Calculated properties

Ru2B3 (P6_3/mmc), at 15 GPa by DFT (r2SCAN) => average DOS within approximately ±0.2 eV of the Fermi level 0.178 states/eV per atom
Ba2SrRuS6 (I4/m) by DFT (r2SCAN) => average DOS within approximately ±0.2 eV of the Fermi level 0.372 states/eV per atom, maximum atom-resolved spin moment 0.000 μ_B
PbSi4C4Sn (Cm) by DFT (LDA) => average DOS within approximately ±0.2 eV of the Fermi level 0.145 states/eV per atom
Mg3InTe4 (Cmmm) by hybrid DFT (HSE06) => average DOS within approximately ±0.2 eV of the Fermi level 0.154 states/eV per atom